Computed values

Crystal & Space group & System & Method & Remark & Result \\
\hline
Si(100)-(2×1), with one F on each dimer atom & - & Zr atom (in C8H24N4Zr; bonded to 4 N, and to 2 F of the surface) of reacted Zr(NMe2)4 (split into C4H12F2N2Zr (with F2 from the slab, with no bond to the surface) and 2 × C2H6N (on Si)), coverage 0.85 per nm² & r²SCAN+rVV10 & other products may be lower & min. Zr-N bond distance 2.05 Å; largest bonded Zr–N distance 2.72 Å; minimum Zr–F bond distance to the substrate 1.96 Å; d$_{max}$(Zr–F_surf) 2.02 Å; height z (z = 0 at the top heavy atom of the adsorbate-free surface) 1.6 Å \\
transition state for gas-phase addition of HF to WOF$_{4}$ to form W(OH)F$_{5}$ & - & S = 0 pathway & ωB97X-V & - & bond-breaking H···F distance 1.17 Å; bond order (Mayer) of the H–F bond undergoing cleavage 0.46; W···F separation in the nascent bond 2.13 Å; MBO(W···F) for the bond being formed 0.51; H···O separation in the nascent bond 1.22 Å; MBO(H···O) for the bond being formed 0.45 \\
Si4O5N2 on Si(001) & - & O atom (bonded to 2 Si at 1.61 to 1.62 Å with an angle of 163°; 2.7 Å from the defect's centre; 0.6 Å into the amorphous Si4O5N2 from the interface) at a regular Si-Si bond with added O (charge 0; 0.9 Å into the Si from the interface) in a stack & PBEsol ΔSCF on HSE06 geometries & atoms' shifts narrowly missed their lab check; one small model of the interface & O 1s core-level shift (CLS) referenced to the same atom in the defect-free cell 0.05 eV; initial-state O 1s binding energy shift relative to the same atom in the defect-free structure -0.15 eV; O 1s chemical shift due to final-state effects, relative to the same atom in the defect-free system 0.20 eV \\
2H-WS$_{2}$ & - & H interstitial paired with a S monovacancy (H$_{\mathrm{i}}$–V$_{\mathrm{S}}$), 2H polytype, at the measured lattice, charge -1, C3v symmetry, local vibrational mode: the highest of 2 & r2SCAN & the ground state's spin is unsure & vibrational frequency in the harmonic approximation 1188 1/cm; harmonic frequency with the defect's H replaced by D 842 1/cm \\
amorphous phase of GeS$_{2}$ & - & reaction S-S + HBr → S-Br + H-S of one molecule with one S-S bond, typical homopolar bond of 2.06 Å, target S with 1 S and 1 Ge neighbours, departing S with 1 S and 1 Ge neighbours, making 102° with the bond & r²SCAN+rVV10 & not checked against measurements; a learned potential made the glass & energy of the pre-reaction complex relative to the gas-phase molecule and the bare glass -0.50 eV \\
SiO$_{2}$ (amorphous, free surface OH: 1.4 nm⁻²) & - & etch step (*O)SiF3 + HF(g) + NH3(g) → *OH + NH3(g) + SiF4(g) (HF breaking the last Si-O back bond, with NH3 as the proton's relay; once the site has reacted with 2 HF), Si center with bond distances of 1.56, 1.57 and 1.58 Å to F and 1.59 Å to O before reaction, 1.59 Å bond cleaved, 1.45 nm² simulation cell & HSE06-D3(BJ)//r²SCAN+rVV10 & r2SCAN+rVV10 missed its lab check on barriers; a barrierless path may exist; a higher saddle may lie on the way; one patch of a glass that a learned potential made; one site of one small amorphous model; the saddle covers only a later part of the step; the saddle covers only part of the step; the surface is metastable, as it has a lower form & reverse barrier height measured from the adsorbed product state 0.12 eV \\
alpha-Al2O3 & R-3c & Hf on Al's site next to Zr on Al's site, charge -1, spin 1/2, about C1 symmetry, nucleus: Al with 6 O at 1.82 to 1.99 Å, 3.5 Å from the atom with the most spin & HSE06 & the isotropic part lacks core polarization & smallest-magnitude principal value of the ²⁷Al hyperfine tensor 22.6 MHz; ²⁷Al principal hyperfine constant A$_{ii}$ (middle in magnitude) 22.9 MHz; principal ²⁷Al hyperfine coupling of largest magnitude 24.0 MHz \\
zinc blende GaAs & F$\bar{4}$3m & Ga monovacancy paired with an As-on-Ga antisite defect (VGa–AsGa), charge -2, spin 1/2, about Cs symmetry, nucleus: As with 3 Ga at 2.47 to 2.51 Å and 1 As at 2.54 Å, 4.19 Å from the atom with the most spin, mean of 2 alike & PBEsol on HSE06 geometries & - & ⁷⁵As NQCC 109 MHz; Voronoi spin population of the atom 0.120 electrons \\
amorphous gallium zinc oxide with an atomic Ga:Zn ratio of 1:1 & - & Zn atom (bonded to 4 O; 4.00 Å from the defect) at an O vacancy holding one H (charge +1; as H on metal; the missing O was bonded to 2 Ga and 2 Zn; nearest metals Ga at 1.8 Å, Ga at 2.1 Å, Zn at 2.4 Å, Zn at 2.4 Å and Zn at 3.5 Å) & r2SCAN & such values missed their lab check; a learned potential made the glass & ⁶⁷Zn quadrupolar coupling constant C_Q 20.5 MHz; EFG tensor asymmetry 0.12 \\
α-quartz germania & P3_121 & cerium dopant on a germanium site & HSE06 & less sure for a partly filled d or f shell; the host's gap may be too narrow; not checked against measurements & (0/−1) defect level above the top of the valence band 4.75 eV; (0/−1) defect level below the bottom of the conduction band 0.83 eV \\
TiN & Fm$\bar{3}$m & square-microfaceted, densely packed step (type A) on the (111) surface, terminated by N atoms,, not reconstructed, height of one monolayer & r²SCAN+rVV10 on rescaled PBEsol geometries & this method missed its lab check; run without spin, though a magnetic state lies lower; the unreconstructed terrace may be unstable against steps; a single point with large forces left, so relaxing it would change the energy & isolated-step energy per unit length (extrapolated from terrace widths of 4.3 to 12.0 Å) -242.6 meV/Å \\
gas-phase dissociative ionization e⁻ + AsMe2(NHtBu) → AsMe2 + NHtBu⁺ (rearranged) + 2 e⁻ & - & - & r²SCAN-D4//ωB97X-D3(BJ) & not checked against measurements & minimum energy thermochemically required for the reaction at 0 K 7.51 eV \\